DFT results

- pristine Ru(0001), surface Ru atom (bonded to 9 Ru, and to 2 C of the adsorbate; level with the adsorbate-free surface's top heavy atom; one of 3 alike) beside the adsorbed product of the step RuCp2 → Ru(C5H5)* + C5H5*, θ = 0.99 nm⁻²: r2SCAN on r2SCAN+rVV10 geometries (remark: the product may have lower forms) Bader charge of Ru (ground state) 0.09 e, Bader charge of Ru (with the core hole, counting its charge) -0.21 e, range of the initial-state Ru 3d5/2 shifts over the like atoms (highest less lowest) 0.05 eV